At the HSE06+D3(BJ) level, an O vacancy near the interface of amorphous Al2O3 on monolayer WSe2 (2.1 Å into the amorphous Al2O3 from interface 2, at a site bonded to 3 Al) (remark: one site in one model; a metastable level; not converged with the cell's size; a lower structure may be missing; this method missed its lab check) shows an E(+2/+1) − E_v, 1L-WSe2 of 0.64 eV, an E_C − ε(+2/+1) for monolayer WSe2 of 1.11 eV, a (+2/+1) charge transition level above the a-Al2O3 VBM of 2.88 eV and a separation between the amorphous Al2O3 conduction-band edge and the +2/+1 trap level, E_C − E_t of 2.56 eV.